[r2SCAN+rVV10] hydroxylated (101) face of α-cristobalite SiO2 with 4.9 OH nm⁻² present as single silanols, band of the O-H stretch of weakly hydrogen-bonded OH bonded to Si (the higher in wavenumber of 2 such; one mode per cell) at the reacting site after the step O-H* + RuCpEt(CO)2 → O-Ru(C5H5)(CO)2* + C2H6, supercell cross-section 1.6 nm² (remark: not checked against measurements; the product may have lower forms): IR intensity per cell from the dynamic dipole normal to the surface = 57 km/mol
[rev-vdW-DF2] β-Si3N4(0001) with surface densities of 6.0 nm⁻² for NH2 and 6.0 nm⁻² for NH, band of the bend of NH bonded to Ru and Si (mixed with the bend of CH bonded to two C and Ru; the higher in wavenumber of 2 such; one mode per cell) at the reacting site after the step N-H* + Ru(EtCp)(dmpd) → N-Ru(EtCp)* + Hdmpd (dmpd = 2,4-dimethylpentadienyl), supercell cross-section 1.5 nm² (remark: not checked against measurements; the product may have lower forms): IR intensity per cell from the dynamic dipole normal to the surface = 38 km/mol
[DFT-PBEsol] clean (2 × 1) Si(001) surface, band of the antisymmetric Si-Cl stretch of Cl bonded to Si (one mode per cell) at the reacting site after the step SiH2Cl2(g) → SiHCl2* + H* (at the two atoms of one dimer (bare Ge and bare Ge)), supercell cross-section 2.4 nm² (remark: not checked against measurements; the product may have lower forms): IR intensity per cell from the dynamic dipole normal to the surface = 0.4 km/mol
[rev-vdW-DF2] OH-terminated amorphous Al2O3 (7.2 OH nm⁻²), band of the bend of OH bonded to three Al (the higher in wavenumber of 2 such; one mode per cell) at the reacting site before the step O-H* + HfCl4 → O-HfCl3* + HCl, supercell cross-section 1.1 nm² (remark: not checked against measurements; one small patch, and a learned potential made the glass; other bonds also changed, which the equation doesn't show): IR intensity per cell from the dynamic dipole normal to the surface = 0.0 km/mol
[rev-vdW-DF2] hydroxylated m-HfO2(-111) with 2.3 terminal and 2.3 bridging OH groups per nm², band of the torsion of OH bonded to Hf (mixed with the Hf-O stretch of OH bonded to Hf; 3 modes per cell), supercell cross-section 1.3 nm² (remark: not checked against measurements): IR intensity per cell from the dynamic dipole normal to the surface = 100 km/mol
[r2SCAN+rVV10] amorphous InGaZnO4 with 6.9 OH per nm², band of the symmetric Si-Cl stretch of Cl bonded to Si (the 2nd highest in wavenumber of 3 such; one mode per cell) at the reacting site before the step O-H* + O-Si(SiCl3)Cl2* → (O)2Si(SiCl3)Cl* + HCl (earlier: Si2Cl6 binds at O-H and loses Cl as HCl; SiCl3 = trichlorosilyl), 1.2 nm² cell (remark: not checked against measurements; one small patch, and a learned potential made the glass): IR intensity per cell from the dynamic dipole normal to the surface = 18 km/mol